Simulation summary

amorphous InGaZnO4 generated with a cooling rate of 270 K/ps, O atom (bonded to 1 In, 1 Ga and 2 Zn; 2.99 Å from the defect) at an O vacancy (charge +2; the missing O was bonded to 2 In and 2 Zn; nearest metals Zn at 1.6 Å, Zn at 1.9 Å, In at 2.5 Å, In at 2.6 Å and Ga at 3.0 Å) by DFT-r2SCAN (remark: such values missed their lab check; a learned potential made the glass; includes a lasting rearrangement of the glass) -> C_Q(¹⁷O) -3.08 MHz, EFG asymmetry parameter η 0.89